Computed values

According to GGA-PBEsol, Na$_2$CO$_3$ (disodium carbonate) (C2/m) ([001] axis strained uniaxially by +3%) has a total energy per atom referenced to zero strain of 1.188 meV per atom and a tension-positive uniaxial stress of 1.343 GPa.

At the MACE-MPA-0+D3(BJ) (machine-learned potential) level, Ga3AsSb2 (I-4m2) (+2.4% uniaxial strain along [001], other dimensions held) shows a total energy per atom referenced to zero strain of 3.741 meV per atom and a tension-positive uniaxial stress of 1.860 GPa.

According to GGA-PBE, Ga2 N5 Sc3 (I4/mmm) (+2.4% equibiaxial strain in (001), other strain components zero) (remark: doubtful) has a total energy per atom referenced to zero strain of 16.04 meV per atom.

According to PET-MAD-S 1.6 (machine-learned potential), InGaAl6N8 (Pm) (+2.4% uniaxial strain along [010]) has a total energy per atom referenced to zero strain of 5.753 meV per atom and a tension-positive uniaxial stress of 6.861 GPa.